Computed values

- amorphous ternary oxide containing indium and gallium in a mole ratio of 1 to 1, In atom (neighbours O at 2.09, 2.10, 2.11, 2.28 and 2.36 Å; nearest metal Ga at 2.81 Å; 2.66 Å from the defect) at interstitial H (charge +1; as a hydroxyl; nearest metals In at 2.7 Å, In at 2.7 Å, Ga at 2.8 Å, In at 2.8 Å and In at 2.9 Å): DFT-r2SCAN (remark: such values missed their lab check, which had only other elements; a learned potential made the glass; includes a lasting rearrangement of the glass) quadrupole coupling C_Q of ¹¹⁵In 289 MHz, field-gradient asymmetry η 0.80